Within r2SCAN on r2SCAN+rVV10 geometries, a surface Ge atom (bonded to 3 Ge, and to Ti of the adsorbate; 0.2 Å above the adsorbate-free surface's top heavy atom) beside the adsorbed product of the step Ge-H* + Ti(NMe2)4 → Ge-Ti(NMe2)3* + HNMe2 on Ge(100)-(2×1) with the dangling bond of every dimer atom saturated by one H (θ = 0.78 nm⁻²) (remark: the product may have lower forms) is found to have a Bader charge of Ge (ground state) of -0.28 e and a Bader charge of Ge (with the core hole, counting its charge) of -0.54 e.